Calculated properties

- Si<sub>2</sub>N<sub>2</sub>O in Cmc2<sub>1</sub>, No. 36, hydrogen interstitial paired with a boron dopant on a silicon site, charge 0, atom: N with 1 B at 1.49 Å and 2 Si at 1.74 to 1.75 Å, 1.5 Å from the defect: r2SCAN ΔSCF (remark: such values missed their lab check) E<sub>B</sub>(N 1s) − E<sub>B</sub>(N 1s, perfect crystal) 0.12 eV, N 1s BE shift due to initial-state effects, relative to the perfect lattice 0.19 eV, final-state relaxation contribution to the N 1s BE shift from the perfect-lattice value -0.07 eV
- MeOH adsorbed on bare Ta(110), coverage 0.81 per nm², intact: r2SCAN+rVV10 (remark: at best metastable, as a reacted form is lower in r2SCAN+rVV10) min. d(O–Ta), adsorbate O to surface Ta 2.38 Å, maximum adsorption-induced C–O bond length change 0.047 Å, maximum adsorption-induced O–H bond length change 0.021 Å, maximum adsorption-induced C–H bond length change -0.007 Å
- clean (110) surface of molybdenum, reaction Hf(MeCp)2Me(OMe) → Hf(MeCp)2Me* + OMe* (Hf(MeCp)2Me(OMe) = methoxo(methyl)bis(methylcyclopentadienyl)hafnium), at a gas pressure of 10 Pa, in a 1.12 nm² simulation cell: transition-state theory on optB88-vdW//r2SCAN+rVV10 (remark: r2SCAN+rVV10 missed its lab check on sticking probabilities; a higher saddle may lie on the way; crowded by its periodic images; the adsorbed molecule has a nearly broken bond) activation energy for reaction out of the adsorbed state from the Arrhenius equation at 250 °C 0.67 eV, log10 of the first-order rate constant for reaction of the adsorbed species, in s⁻¹, at 250 °C 6.0, lg(r<sub>f</sub> / s⁻¹) per site, reverse reaction excluded, T = 250 °C 4.1
- amorphous phase of In-Ga-Zn-O with 3:1:2 cation stoichiometry, O atom (bonded to 2 In and 2 Zn; 3.54 Å from the defect) at an O vacancy holding one H (charge +1; as H on metal; the missing O was bonded to 3 In; nearest metals In at 2.0 Å, In at 2.3 Å, In at 2.5 Å, Zn at 3.6 Å and In at 3.7 Å): r2SCAN (remark: such values missed their lab check; a learned potential made the glass) nuclear quadrupole coupling constant C_Q of ¹⁷O 3.53 MHz, η (EFG) 0.80
- 2H-AlN, vacant Al lattice site, charge state -3, free-carrier scattering neglected, directionally averaged: PBEsol (partly with r2SCAN force constants) + T-matrix and Boltzmann transport (remark: the same calculation in r2SCAN missed its lab check on dopants that give free carriers; the defect's scattering is probably a little low; a lower structure may have been missed; this charge state may not be the stable one; rough, as a distortion around the defect is nearly unstable) defect concentration n<sub>d</sub> that lowers κ<sub>L</sub> by 10% at 300 K 4.2e+18 cm⁻³, defect concentration n<sub>d</sub> that lowers κ<sub>L</sub> by 50% at 300 K 5.5e+19 cm⁻³
- the reaction Rh(acac)3* → Rh(acac)2* + acac* on Al/Rh-terminated RhAl(110), acac: acetylacetonate: RPBE//rev-vdW-DF2 (remark: DFT didn't follow the whole path) TS energy vs. gas-phase reactant 2.53 eV
- reaction 7 Al(CH3CH(CH2)CH3)3(g) + TiF4(g) → Al3Ti(s) + 4 Al(CH3CH(CH2)CH3)2F(g) + 13 CH3C(CH2)CH3(g) + 13/2 H2(g): ωB97M(2) with measured sublimation enthalpies and rev-vdW-DF2's formation energy of the solid (remark: the same calculation in ωB97M-V missed its lab check) Δ<sub>r</sub>H(298 K) 6.73 eV
- the gas-phase reaction SnH3(iPr) → SnH4 + propene: transition-state theory on ωB97M-V//PBE0-D3(BJ) (remark: not checked against measurements) log10 k<sub>uni</sub> (s⁻¹) in the high-pressure limit at 200 °C -25.0, log10 k<sub>uni</sub> (s⁻¹) in the high-pressure limit at 300 °C -18.3, log10 k<sub>uni</sub> (s⁻¹) in the high-pressure limit at 400 °C -13.5
- bimolecular gas-phase abstraction step SiH<sub>3</sub> + SiBr<sub>4</sub> → SiH<sub>3</sub>Br + SiBr<sub>3</sub>: r2SCAN-D4//ωB97X-D3(BJ) ΔH of reaction at 298 K -20.8 kJ/mol
- reaction Al(Me-amd)Cl* → Al(Me-amd)* + Cl* on Al-terminated RuAl(100), Me-amd: N,N'-dimethylacetamidinate: rev-vdW-DF2 transition-state Al–Cl bond length for the bond being broken 3.43 Å, magnitude of the imaginary frequency at the transition state in the rigid-slab approximation 50 cm⁻¹, net Bader charge of the adsorbate at the transition state -1.25 e, ZPE correction to the forward barrier -0.01 eV
- wurtzite AlN co-doped with In (8.33% of cation sites) and La (8.33% of cation sites), zero pressure, one Al<sub>40</sub>In<sub>4</sub>La<sub>4</sub>N<sub>48</sub> SQS: PBEsol static dielectric constant perpendicular to c at fixed strain 10.46, low-frequency dielectric constant for E ∥ c, clamped cell 12.23
- amorphous WO3 with 4.1 OH per nm² (a model of tungsten's native oxide) versus methylated amorphous SiO2 (a model of SiOCH), with 2.8 Si-CH3 and 1.4 OH per nm², initial uptake of bis(ethylcyclopentadienyl)ruthenium with no inhibitor, precursor at 10 Pa: transition-state theory on HSE06-D3(BJ)//r2SCAN+rVV10 (no better than guessing on published processes) (remark: r2SCAN+rVV10 missed its lab check on sticking probabilities; first steps on ideal surfaces, not a film's selectivity; one patch of a glass that a learned potential made; the limits are for a further step that takes 1 s or no time; the slab may have a lower form; this approach missed its lab check on selectivity; uptake on SiOCH may be too high; uptake on oxidised W may be too low) lower end of the estimated range of log10 of the oxidised W versus SiOCH uptake-rate ratio at 150 °C 10.0, log10(r<sub>ox</sub>-W/r_SiOCH) upper bound (150 °C) 13.4
- amorphous phase of In-Ga-Zn-O with 1:1:4 cation stoichiometry, In atom (bonded to 5 O; 3.80 Å from the defect) at an O vacancy (charge +2; the missing O was bonded to 2 In and 2 Zn; nearest metals Zn at 2.4 Å, In at 2.4 Å, In at 2.4 Å, Zn at 2.9 Å and Zn at 3.4 Å): r2SCAN (remark: not checked against measurements; a learned potential made the glass; without the cell's charged background, about 0.2 eV higher per unit of positive charge; with the core hole its sign may differ) initial-state In 1s core-level shift (CLS) from the mean In binding energy in the defect-free film 0.28 eV, initial-state ΔBE(In 1s) vs. the same atom without the defect 0.16 eV
- F_O in amorphous In-Ga-Zn-O (In:Ga:Zn = 1:2:1), at an O site originally bonded to Ga at 1.83 Å, Zn at 1.91 Å, Ga at 1.97 Å, Fermi level at the conduction band minimum, against ½F2 and ½O2: DD-PBE0 (remark: a learned potential made the glass; not checked against measurements; one site in one model; may include the glass's own relaxation) formation energy in charge state +1 -0.05 eV
- amorphous Al2O3 with 7.2 F per nm², reaction AlBr2* + F* → Al vacancy + AlFBr2(g) at a top Al atom (originally bonded to 2 O and 2 F), 1.11 nm² cell: r2SCAN+rVV10 (remark: not checked against measurements; a state may be metastable; one patch of a glass that a learned potential made; the surface is metastable, as it has a lower form) desorption energy of the volatile etch product 3.10 eV
- bare TiN(100) surface, surface Ti atom (bonded to 5 N, and to N of the adsorbate; 0.1 Å below the adsorbate-free surface's top heavy atom) beside intact adsorbed trimethyl(pyrrolidino)silane, surface coverage 0.86 nm⁻²: PBEsol ΔSCF on r2SCAN+rVV10 geometries (remark: its lab check passed, but had no case like this) ΔE<sub>B</sub>(Ti 2p3/2) relative to the substrate line 0.15 eV
- IrAl in Pm-3m, No. 221, Hf substituting for Ir at the (110) antiphase boundary, displacement vector 1/2[1-11], after lateral displacement from the ideal structure: r2SCAN Q<sub>Bader</sub>(Hf), site nearest the fault plane 1.28 e, nearest-neighbour distance of Hf at the site closest to the fault plane 2.716 Å, Bader charge of Hf far from the fault 1.29 e, Hf nearest-neighbour distance far from the fault plane 2.716 Å, relaxation volume Ω<sub>rel</sub> in the bulk-like region distant from the fault 10.1 Å³
- clean (111) surface of copper, reaction [C5H7O2]* + Hf(NMe2)4 → NMe2* + [C5H7O2]Hf(NMe2)3* (Hf(NMe2)4 = tetrakis(dimethylamido)hafnium) at a full inhibitor layer of acetylacetone (enol) (bound by Hacac → C5H7O2* + ½ H2; 2.7 per nm²), 1.48 nm² supercell: rev-vdW-DF2//r2SCAN+rVV10 (remark: not checked against measurements; a product has no bond to the surface, and might desorb) energy change of reaction from isolated reactants to adsorbed products -1.57 eV
- surface-bound CH<sub>3</sub> on IrSi (011) in the b < a < c axis setting, Si-terminated: rev-vdW-DF2 (remark: this method missed its lab check on binding energies) harmonic ΔG<sub>ads</sub> at 200 °C, 10 Pa -1.47 eV, harmonic ΔG<sub>ads</sub> at 300 °C, 10 Pa -1.24 eV, harmonic ΔG<sub>ads</sub> at 400 °C, 10 Pa -1.01 eV
- amorphous SiO<sub>2</sub> surface bearing 4.1 OH groups per nm², dicarbonyl(cyclopentadienyl)cobalt adsorbed, 1.45 nm² supercell: HSE06-D3(BJ)//r2SCAN+rVV10 (remark: not checked against measurements; one patch of a glass that a learned potential made; the slab has a lower form) molecular adsorption energy (negative if bound) -0.95 eV
- amorphous In-Zn oxide (In:Zn = 1:2), Zn atom (bonded to 4 O at 1.93 to 2.10 Å), defect-free, quenched sample 2: r2SCAN with semicore states (remark: such values missed their lab check; a learned potential made the glass; the sign means little, as η is near 1) ⁶⁷Zn NMR quadrupolar coupling parameter C_Q -18.4 MHz
- diamond cubic Si, sulfur-vacancy complex, μ<sub>tot</sub>(q = 0) = 0 μB, μ<sub>tot</sub>(q = -1) = 1 μB: HSE06 (remark: the spin is unsure; other motions may carry the capture; the carrier changes its orbital on the way; such barriers missed their lab check, and real ones can be far lower) Marcus hole-capture barrier, q = -1 0.92 eV
- low-density a-InGaZnO<sub>4</sub> (ρ = 5.24 g/cm³), In atom (bonded to 4 O and 1 H; to 5 O without the defect; 1.86 Å from the defect) at an O vacancy holding one H (charge +1; as H on metal; the missing O was bonded to 1 In and 2 Zn; nearest metals Zn at 1.8 Å, In at 2.2 Å, Zn at 2.9 Å, Ga at 3.1 Å and Ga at 3.2 Å): HSE06 on r2SCAN geometries (remark: such values missed their lab check, which had only other elements; a learned potential made the glass) C_Q (e²qQ/h) of ¹¹⁵In 344 MHz
- transfer of SiCl from adsorbed cyclo[C(CH<sub>2</sub>CH<sub>3</sub>)(SiCl)CHCHCHCH] to the Ni-terminated δ-Ni<sub>2</sub>Si(100) surface (axes b < a < c) to leave adsorbed ethylcyclopentadienyl: r2SCAN+rVV10//rev-vdW-DF2 (remark: not checked against measurements) energy of reaction with all species adsorbed separately -0.19 eV
- TiO<sub>2</sub> (rutile, 16 f.u.) with Sc-for-Ti substitution (×3) and interstitial Sc (×1), lowest-energy configuration found, relaxed to zero stress, space group P1, ideal rutile axes with a ≤ b, single domain at 0 K and constant strain: LDA (remark: the same calculation in r2SCAN+rVV10 missed its lab check; the rutile cell can't hold a distortion that may lower it; undoped rutile TiO2 comes out much too soft) lowest principal static dielectric constant 32.2, second-largest principal static dielectric constant 53.7, largest eigenvalue of the static dielectric tensor 66.5
- α-Ga2O3 in R-3c, Sb on Ga's site, charge +2, no free-carrier scattering, 1e20 defects/cm³: HSE06 (partly with r2SCAN force constants) + T-matrix and Boltzmann transport (remark: the same calculation in r2SCAN missed its lab check on dopants that give free carriers) average inverse relaxation time for phonon-defect scattering at 1.5 THz (mass term only) 0.17 ns⁻¹, average inverse relaxation time for phonon-defect scattering at 2 THz (mass term only) 0.69 ns⁻¹, average inverse relaxation time for phonon-defect scattering at 3 THz (mass term only) 9.3 ns⁻¹, average inverse relaxation time for phonon-defect scattering at 4 THz (mass term only) 33 ns⁻¹, average inverse relaxation time for phonon-defect scattering at 6 THz (mass term only) 23 ns⁻¹, average inverse relaxation time for phonon-defect scattering at 8 THz (mass term only) 23 ns⁻¹
- amorphous In-Zn-O with In:Zn = 1:3, Zn atom (bonded to 4 O; 3.79 Å from the defect) at interstitial H (charge -1; as a hydroxyl; nearest metals Zn at 2.2 Å, Zn at 2.4 Å, Zn at 2.4 Å, In at 2.6 Å and Zn at 2.7 Å): LAK on r2SCAN geometries (remark: such values missed their lab check; a learned potential made the glass; it may ionize in a larger cell; metals trap two of the electrons, and in HSE06 such forms are almost never as stable as charge +1; includes a lasting rearrangement of the glass) ⁶⁷Zn NMR quadrupolar coupling parameter C_Q 48.2 MHz
- amorphous phase of In-Ga-Zn-O with 5:1:3 cation stoichiometry, O atom (bonded to 2 In, 1 Ga and 1 Zn; 2.71 Å from the defect) at an O vacancy holding two H (charge 0; as two H on metals; the missing O was bonded to 2 In and 1 Zn; nearest metals In at 2.1 Å, In at 2.1 Å, Zn at 2.2 Å, In at 3.2 Å and Zn at 3.2 Å): r2SCAN (remark: such values missed their lab check; a learned potential made the glass; the sign means little, as η is near 1) nuclear quadrupole coupling constant C_Q of ¹⁷O -1.86 MHz, η (EFG) 0.92
- unsupported 6-cation-layer (001) slab cleaved from ferroelectric o-Hf<sub>0.5</sub>Zr<sub>0.5</sub>O<sub>2</sub> (Pca21), alternating hafnium and zirconium planes, polar c axis, 1 HCl taken up for every 26 Å² of each face, faces designated by the polarization as cut: r2SCAN+rVV10 (remark: not checked against measurements; the film left that phase as it relaxed, and what it became depends on the search) relaxation of the metal-layer spacing d_1,2 compared with the bulk crystal (first layer on the positive side of the polarization) -8.8 %, relaxation of the metal-layer spacing d_2,3 compared with the bulk crystal (first layer on the positive side of the polarization) 12.0 %, relaxation of the metal-layer spacing d_3,4 compared with the bulk crystal (first layer on the positive side of the polarization) -9.1 %, relaxation of the metal-layer spacing d_4,5 compared with the bulk crystal (first layer on the positive side of the polarization) 12.0 %, relaxation of the metal-layer spacing d_5,6 compared with the bulk crystal (first layer on the positive side of the polarization) -8.8 %
- Ru in P6<sub>3</sub>/mmc, No. 194, W_Ru at the unstable stacking fault along the 1/3[-12-10] slip path on (10-10): r2SCAN Q<sub>Bader</sub>(W), site nearest the fault plane 0.88 e, nearest-neighbour distance of W at the site closest to the fault plane 2.545 Å, Bader charge of W far from the fault 0.90 e, W nearest-neighbour distance far from the fault plane 2.652 Å, relaxation volume Ω<sub>rel</sub> in the bulk-like region distant from the fault 2.3 Å³
- bare Ir(111), surface Ir atom (bonded to H and 9 Ir, and to Si of the adsorbate; 0.1 Å above the adsorbate-free surface's top heavy atom; one of 3 alike) beside reacted SiH3(NEt2) (split into C4H10NSi (on Ir) and 3 × H (on Ir)), coverage 0.98 per nm²: RPBE ΔSCF on r2SCAN+rVV10 geometries (remark: its lab check passed, but had no case like this; other products may be lower) Ir 4f7/2 binding energy (referenced to the Fermi level, calibrated to one measured line) 60.49 eV, ΔE<sub>B</sub>(Ir 4f7/2) relative to the substrate line -0.32 eV
- amorphous HfO2 with 6.7 OH per nm², reaction O-H* + MoCl5 → O-MoCl4* + HCl at a full inhibitor layer of butanethiol (bound by BuSH + OH* → C4H9S* + H2O; 3.3 per nm²), 1.19 nm² cell: r2SCAN+rVV10 (remark: not checked against measurements; from a constrained structure, not a true saddle; one patch of a glass that a learned potential made; the products lie above the transition state) apparent barrier (transition state vs. separated reactants) 0.04 eV, inhibitor-induced shift in transition-state energy (inhibited minus uninhibited surface, each at its best site) 1.98 eV